Hg2ZnSTe2 (P3m1)
functional: SG4
B_0: 46 GPa

PbSnFe (Ima2), spins antiparallel between neighbouring (100) planes
functional: r²SCAN
density of states N(E) averaged over approximately E_F ± 0.4 eV: 0.793 states/eV per atom
largest single-site spin moment (m_max): 2.688 μ_B
relative energy vs. the run started from ferromagnetic order: 375.5 meV per Fe atom

ordered W0.25Mo0.75N (C2/m)
functional: SevenNet-0 (machine-learned potential)
remark: without LO-TO splitting
highest Γ-point phonon frequency: 713 1/cm

NiPd2CoFe4 (I4/mmm), +2.4% biaxial strain in (001), no Poisson relaxation
functional: HSE
total magnetic moment per atom: 2.00 Bohr magnetons per atom